DFT results

Q: What does r²SCAN give for Cu3WSe4 in P-43m?
A: The total magnetic moment per atom is 0.1 Bohr magnetons per atom.

Q: What does r2SCAN+U give for B2 K1 Mo1 O6 in R-3?
A: The total magnetic moment per atom is 0.0 Bohr magnetons per atom.

Task: estimate the r²SCAN result for Ca3Ni2Pd6Pt in R-3m.
Answer: total magnetic moment per atom 0.0 Bohr magnetons per atom

Task: estimate the r²SCAN result for LaAg3Ti4O12 in Im-3.
Answer: total magnetic moment per atom 0.1 Bohr magnetons per atom

Task: estimate the r²SCAN result for Ni4 Sn1 U1 in F-43m.
Answer: total magnetic moment per atom 0.0 Bohr magnetons per atom

Task: estimate the r²SCAN result for Eu3 O16 V4 Y1 in C222.
Answer: total magnetic moment per atom 0.8 Bohr magnetons per atom

Task: estimate the r2SCAN+rVV10 result for C12H8AgN2O4 in P21/c.
Answer: total magnetic moment per atom 0.0 Bohr magnetons per atom

Q: What does r²SCAN give for Au1 Cs2 O4 Pd1 in Amm2?
A: The total magnetic moment per atom is 0.1 Bohr magnetons per atom.

Task: estimate the r²SCAN result for Ba1 F8 Hg1 Rb2 in P2/m.
Answer: total magnetic moment per atom 0.2 Bohr magnetons per atom

Q: What does r²SCAN give for Ge5 La8 Te1 in I-4?
A: The total magnetic moment per atom is 0.1 Bohr magnetons per atom.

Task: estimate the r2SCAN+U+rVV10 result for Cl6 K2 Li1 Mn1 in P-3m1.
Answer: total magnetic moment per atom 0.4 Bohr magnetons per atom

Q: What does r²SCAN give for Ga1 Ir2 Ni1 in P4/mmm?
A: The total magnetic moment per atom is 0.0 Bohr magnetons per atom.

Q: What does r2SCAN+rVV10 give for PbPuBr6 in C2/m?
A: The total magnetic moment per atom is 0.5 Bohr magnetons per atom.

Task: estimate the r2SCAN+rVV10 result for Cs6 O6 Pa1 in R-3.
Answer: total magnetic moment per atom 0.1 Bohr magnetons per atom

Task: estimate the r²SCAN result for Na3Y3IrO8 in R-3m.
Answer: total magnetic moment per atom 0.0 Bohr magnetons per atom

Q: What does r2SCAN+rVV10 give for At1 Ba2 N2 in C2/c?
A: The total magnetic moment per atom is 0.0 Bohr magnetons per atom.

Task: estimate the r²SCAN result for Mg1 Y2 in P4/mmm.
Answer: total magnetic moment per atom 0.1 Bohr magnetons per atom

Q: What does r²SCAN give for Mn5 Nb4 Zr1 in P4/mmm?
A: The total magnetic moment per atom is 0.5 Bohr magnetons per atom.

Q: What does r²SCAN give for Mn1 Ni1 Sc1 in Imma?
A: The total magnetic moment per atom is 1.0 Bohr magnetons per atom.

Task: estimate the r²SCAN result for Ba6 H8 S1 in R-3.
Answer: total magnetic moment per atom 0.1 Bohr magnetons per atom

Task: estimate the r²SCAN result for La4 O19 Os6 in I23.
Answer: total magnetic moment per atom 0.1 Bohr magnetons per atom

Task: estimate the r2SCAN+U result for Cl8 Pb2 Pu1 Tl1 in P2/m.
Answer: total magnetic moment per atom 0.4 Bohr magnetons per atom

Task: estimate the r2SCAN+U result for NaBiCu2F8 in I422.
Answer: total magnetic moment per atom 0.0 Bohr magnetons per atom

Task: estimate the r²SCAN result for Cr3 Ga1 Se5 in C2/m.
Answer: total magnetic moment per atom 1.0 Bohr magnetons per atom

Q: What does r²SCAN give for ZnRhF7 in Imma?
A: The total magnetic moment per atom is 0.0 Bohr magnetons per atom.

Task: estimate the r2SCAN+U result for Mn5(SO3)2(SO4)(OH)4·2H2O in P21/m.
Answer: total magnetic moment per atom 0.2 Bohr magnetons per atom

Task: estimate the r²SCAN result for Na5PuO5 in C2/m.
Answer: total magnetic moment per atom 0.0 Bohr magnetons per atom

Q: What does r²SCAN give for C12 Cr8 La21 Sb7 in Fm-3m?
A: The total magnetic moment per atom is 0.0 Bohr magnetons per atom.

Q: What does r2SCAN+U give for Ca2 O8 V3 in C2/m?
A: The total magnetic moment per atom is 0.2 Bohr magnetons per atom.

Task: estimate the r²SCAN result for Yb2(SeO4)3 in P21/c.
Answer: total magnetic moment per atom 0.1 Bohr magnetons per atom

Task: estimate the r²SCAN result for Mn3Pd12Zn in P4/mmm.
Answer: total magnetic moment per atom 0.0 Bohr magnetons per atom

Q: What does r²SCAN give for V2CoPd in P4/mmm?
A: The total magnetic moment per atom is 0.0 Bohr magnetons per atom.